| Compound | Space group | Method | Formation energy [eV per atom] |
|---|---|---|---|
| tetragonal Sr3Ga2O6 | I4/mmm | SCAN+rVV10 | -2.74 |
| tetragonal Na2RaSnSe4 | I-42m | r2SCAN meta-GGA | -1.31 |
| BaSr2CdTe4 | Cmmm | DFT (PBEsol) | -1.32 |
| BaAgN2 | P4/mmm | WC | 0.33 |
| Lu2SbO2 | I4/mmm | OFR2 | -2.76 |
| hexagonal LaCuIn | P6_3/mmc | vdW-DF-C09 | -0.29 |
| hexagonal NaCuS | P6_3/mmc | r2SCAN meta-GGA | -0.81 |
| cubic Pd2NiSn | Fm-3m | r2SCAN meta-GGA | -0.30 |
| cubic HfGe | Fm-3m | r²SCAN-L | -0.62 |
| Ta2RuCu | Cmmm | r2SCAN meta-GGA | -0.11 |
| tetragonal Rb2Ca2H4ClF | I4/mmm | rVV10 | -1.32 |
| hexagonal Pd2B | P6_3/mmc | RPA@r²SCAN | -0.12 |